DFT results

crystal	symmetry	method	result
C8H16Cl2O2Pt	C2/c, monoclinic	r2SCAN+rVV10	distance to the convex hull 161 meV per atom; cohesive energy 4.20 eV/atom; crystal density 2.35 g/cm³; formation enthalpy with spin-orbit coupling -0.282 eV/atom
Ga3Zn4La2Ge	P-4m2, tetragonal	DFT-r2SCAN	electric field gradient Vzz at La 4.93 ×10²¹ V/m²; asymmetry parameter η of the La EFG tensor 0.50; magnitude of e²qQ/h at the La site 24.5 MHz; highest zero-field quadrupole resonance frequency of the La nuclei 5.12 MHz; electric field gradient Vzz at Ge -9.60 ×10²¹ V/m²; asymmetry parameter η of the Ge EFG tensor 0.00